bare bixbyite Y2O3(111), surface O atom (bonded to H and 3 Y; 0.2 Å above the adsorbate-free surface's top heavy atom) beside reacted acetic acid (split into C2H3O2 (on Y) and H (on O)), coverage 0.52 per nm²
functional: r2SCAN ΔSCF on r2SCAN+rVV10 geometries
remark: its lab check passed, but had no case like this; other products may be lower
O 1s core-electron binding energy (CEBE) from the adsorbate-free substrate's vacuum level on a scale anchored to one measured line: 536.53 eV
oxygen 1s core-electron binding energy shift (ΔCEBE) from the same level in the substrate: 2.72 eV
initial-state contribution to the O 1s core-level shift relative to the substrate peak: 1.33 eV
final-state contribution to the O 1s core-level shift relative to the substrate peak: 1.39 eV

Al(N(CH3)2)Cp adsorbed on Al/Co-terminated CoAl(110)
functional: optB88-vdW//rev-vdW-DF2
remark: the same calculation in rev-vdW-DF2 missed its lab check
ΔE$_{form}$ (ref. Al(s), CH$_{4}$(g), NH$_{3}$(g), H$_{2}$(g)): 4.59 eV

atomic O adsorbed on Mo/N-terminated β-Mo2N(001)
functional: rev-vdW-DF2
remark: this method missed its lab check
formation energy ΔE$_{f}$ with respect to gaseous H$_{2}$O and H$_{2}$: -0.90 eV

Al$_{2}$Sc (space group Fd-3m), Al$_\text{i}$ defect
functional: RPBE
remark: the same calculation in r2SCAN missed its lab check on diffusion in compounds; a lower path may exist
migration barrier: 0.13 eV
sum of defect formation energy and migration barrier, stoichiometric crystal at 300 °C: 3.71 eV
migration barrier E$_{m}$ (reference: lowest metastable intermediate on the minimum-energy path): 0.06 eV